DFT results

[rSCAN] ordered Zr0.25Ti0.75N (space group Cmmm), O_N (next to 5 Ti and 1 Zr), 1 of 16 replaced: density of states within about 0.4 eV of the Fermi level = 0.412 states/eV per atom
[AM05] Si5PC2 (space group P1), intermediate pair: density of states within about 0.4 eV of the Fermi level = 0.185 states/eV per atom
[GFN1-xTB (tight binding)] NbWSSe3 (space group P3m1), Ta substituting for W, 1 in 4: density of states within about 0.4 eV of the Fermi level = 0.657 states/eV per atom
[LAK] Ni5Te8 (space group P-3m1), I_Te (3-fold site), x_I = 12.5%: density of states within about 0.4 eV of the Fermi level = 0.569 states/eV per atom